First-principles data

compound	space group	system	method	remark	result
PdW4Ta5	P4/mmm, tetragonal	-	EAM (force field)	-	V/N 17.0 Å3/atom
AuIn8	I4/mmm	(100) surface, 9.8 Å film	HISS	doubtful	work function Φ 3.94 eV
RbNaCuAs	P21/m	-	DFT (PBEsol)	-	bulk modulus 12 GPa
Ga4In2PAs5	P3m1, trigonal	germanium replacing indium (GeIn) (next to 1 As and 3 P), sublattice concentration 1/8	PBEsol+D3	doubtful	total spin magnetic moment of the cell 0.257 μ_B; largest local spin magnetic moment μ_spin 0.039 μ_B
Mg2MoPd9	P4/mmm	neutral Mo vacancy, 48-atom cell, from the pure elements	DFT (r2SCAN)	-	ΔEf 1.18 eV
Co4Hf3Si4	Immm, orthorhombic	neutral antisite silicon on the cobalt sublattice (SiCo), periodic cell with 33 atoms	DFT (PBEsol)	-	near-Fermi-level density of states (DOS, window half-width ≈ 0.4 eV) 0.545 states/eV per atom
GaTi2N	P63/mmc, hexagonal	niobium replacing titanium (NbTi), sublattice concentration 1/16	DFT (PBEsol)	-	near-Fermi-level density of states (DOS, window half-width ≈ 0.4 eV) 0.429 states/eV per atom
MgCdZnO3	P-4m2	N substituting for O (next to 2 Cd and 2 Zn), 1 in 24	hybrid DFT (HSE06)	-	total spin magnetic moment of the cell 1 μ_B
In4AgAu	P4/mmm, tetragonal	(101)-oriented surface, thickness t = 15.1 Å	DFT-LDA	doubtful: it includes the strain energy of another functional's geometry	surface energy σ 0.75 J m⁻²
Sr2RbCsCl6	Cmmm, orthorhombic	-	mBEEF	-	formation energy -2.63 eV atom⁻¹
MnTlCs2Cl6	-	(110)-oriented slab, thickness ≈ 8 Å, indices referred to the ordered cell, I substituted for the outermost Cl	PBEsol+U	-	magnetic moment 0.43 μB per atom
ZrAuGa	Pnma	(110) surface, 6.9 Å film	hybrid DFT (HSE06)	doubtful: it includes the strain energy of another functional's geometry	surface energy σ 1.79 J m⁻²
Ti4N	Pm-3m, cubic	-	PET-MAD-S 1.6 (machine-learned potential)	-	bulk modulus 157 GPa
GaCrTaC	P-6m2, hexagonal	-	DFT (PBEsol)	-	near-Fermi-level density of states (DOS, window half-width ≈ 0.4 eV) 0.661 states/eV per atom; largest local spin magnetic moment μ_spin 0.000 μ_B
Cu2NiPd3	P4/mmm, tetragonal	(110)-oriented surface, thickness t = 6.2 Å	DFT (PBEsol)	-	surface energy σ 1.84 J m⁻²
ZnCd4O5	R3m, rhombohedral	-	HISS	-	electron effective mass 0.24 m_e
Sn4Co	I41/acd, tetragonal	(001)-oriented surface, thickness t = 5.8 Å	hybrid DFT (HSE06)	-	work function Φ 4.20 eV
GaMgAs	C2, monoclinic	(100)-oriented surface, thickness t = 11.1 Å	hybrid DFT (HSE06)	-	theoretical smallest valence-to-conduction band gap at the same k-point 0.502 eV
Hf8Si	I4/mmm, tetragonal	zirconium replacing hafnium (ZrHf) (next to 10 Hf and 2 Si), sublattice concentration 1/24	MACE-MPA-0 (machine-learned potential)	-	substitution energy -0.05 eV
TaS2	R-3m, rhombohedral	magnesium replacing tantalum (MgTa), sublattice concentration 1/8	DFT (PBEsol)	doubtful: it includes the strain energy of another functional's geometry	substitution energy 1.24 eV
Pb5SnS2Te4	Pm	neutral Pb-on-Te antisite (site 3 of 4), 24-atom cell	MS-B86bl	doubtful: the moment doesn't fit the electron count, so bands are partly filled on this k-mesh	total spin magnetic moment of the cell 1.452 μ_B; largest local spin magnetic moment μ_spin 0.234 μ_B
NbYN2O	Pmc21, orthorhombic	(010)-oriented surface, thickness t = 12.3 Å	HISS	-	VBM depth below vacuum 6.18 eV
Hf5AlSn2	C2/c	neutral Hf vacancy (6-fold site), 32-atom cell	DFT (r2SCAN)	doubtful: the result may have an error that comes from the set-up or the analysis	average outward displacement of the defect's nearest neighbors -0.144 Å
CuPdHf2	P4/mmm, tetragonal	(110)-oriented surface, thickness t = 4.6 Å	DFT (r2SCAN)	-	theoretical band gap 0.00 eV
Cu2GeS3	Cm, monoclinic	-	r2SCAN+D3(BJ)-ATM	-	near-Fermi-level density of states (DOS, window half-width ≈ 0.4 eV) 0.100 states/eV per atom
Ti3AgS6	R-3	(11-20) surface, 5.8 Å film	hybrid DFT (HSE06)	doubtful	theoretical band gap 0.20 eV
CdMgS2	P-4m2, tetragonal	neutral vacant cadmium site (VCd), periodic cell with 32 atoms	DFT (r2SCAN)	-	total spin magnetic moment of the cell 2 μ_B; largest local spin magnetic moment μ_spin 0.305 μ_B
NiPt2Y3	P21/m, monoclinic	(100)-oriented surface, thickness t = 10.9 Å	hybrid DFT (HSE06)	doubtful: it includes the strain energy of another functional's geometry	surface energy σ 1.12 J m⁻²
gamma′-AlPt3	-	molybdenum replacing aluminum (MoAl), sublattice concentration 1/8	DFT-LDA	-	near-Fermi-level density of states (DOS, window half-width ≈ 0.4 eV) 0.547 states/eV per atom
Nb3NaO8	Pmmn, orthorhombic	nitrogen replacing oxygen (NO) (site 4 of 5), sublattice concentration 1/32	DFT (r2SCAN)	-	substitution energy 4.92 eV
RbFrO4	C2/m, monoclinic	(010)-oriented surface, thickness t = 4.3 Å	r2SCAN+D3(BJ)-ATM	-	near-Fermi-level density of states (DOS, window half-width ≈ 0.2 eV) 1.906 states/eV per atom
PbCs2Cl6	P-3m1, trigonal	-	OFR2	-	electron effective mass 0.77 m_e